Computed values

According to rev-vdW-DF2, adsorbed HCO on Mo(110) (cyclopentadienyl precoverage 2.3 nm⁻²) (A = 1.75 nm²) has a smallest bond length between C of the adsorbate and Mo of the surface of 2.11 Å, a smallest bond length between O of the adsorbate and Mo of the surface of 2.08 Å, a C–H bond length in the adsorbate of 1.11 Å and a C–O bond length in the adsorbate of 1.42 Å.